Simulation summary

crystal; case; functional; remark; result
one N atom replacing one O atom in amorphous Ga-Zn oxide (Ga:Zn atomic ratio 1:2); charge 0, with N bonded to Zn at 1.95 Å, Zn at 1.95 Å, Zn at 2.00 Å, Zn at 2.04 Å; r2SCAN meta-GGA; a learned potential made the glass; q_Bader of that N -1.20 e
gas-phase reaction HfI4 + cyclo[OSiH2OSiH2OSiH2] → Hf(OSiH2OSiH2OSiH2I)I3; "second reactant: a molecular model of a siloxane ring of three Si; surface modeled: silica"; transition-state theory with Eckart tunneling on PW6B95-D3(BJ)//ωB97X-D3(BJ); not checked against measurements; "log10(k∞/cm³ molecule⁻¹ s⁻¹) at 100 °C -21.9; log10(k∞/cm³ molecule⁻¹ s⁻¹) at 200 °C -20.4; log10(k∞/cm³ molecule⁻¹ s⁻¹) at 300 °C -19.4; log10(k∞/cm³ molecule⁻¹ s⁻¹) at 400 °C -18.6"